Computed values

formula	symmetry	case	functional	total spin population on the Al atoms [electrons]	total spin population on the O atoms [electrons]	total spin population on the Rh atoms [electrons]
α-aluminium oxide	R-3c, No. 167	Rh_i, net charge +2, spin state S = 1/2, defect symmetry ~Ci	HSE06 hybrid DFT	-0.01	0.29	0.71